Calculated properties

Rh5Mo (space group Cmmm) by r2SCAN -> calculated band gap 0.00 eV
Y4TiP5 (space group I4/m) by HSE06 -> calculated band gap 0.00 eV
Au4In3Sb3 (space group P3m1) by OFR2 -> calculated band gap 0.00 eV
GeSiO3 (space group Pm-3m), lattice fixed to that of GeTiO3 by GW (G0W0@PBE) -> calculated band gap 1.88 eV
Cs2LiCoI6 (space group P-3m1) by HSEsol -> calculated band gap 1.72 eV
Rh7Co (space group I4/mmm) by r2SCAN -> calculated band gap 0.00 eV
C2H6Cd (space group P2_1/c), at p = 2 GPa by mTASK -> calculated band gap 5.80 eV
hexagonal NiSrO3, +2.4% (11-20) biaxial strain by vdW-DF3-opt1 -> calculated band gap 1.06 eV